{"compound": "YAuGe", "space_group": "P63mc, No. 186", "system": "reaction: uptake_N2", "method": "the RPA on a reaction (on r²SCAN's orbitals)", "energy given off on taking up N2 by the RPA [eV per molecule]": 2.66}
{"compound": "Ca2CuGe2As", "space_group": "R3m, No. 160", "system": "reaction: uptake_N2", "method": "the RPA on a reaction (on r²SCAN's orbitals, with some energies from r²SCAN)", "remark": "from its rivals", "energy given off on taking up N2 by the RPA [eV per molecule]": 1.64}